First-principles data

Task: estimate the DFT (r2SCAN) result for Ca2Bi2AlBO8 (Cm).
Answer: average distance from B to its 3 nearest neighbors 1.386 Å and average distance from Al to its 3 nearest neighbors 1.718 Å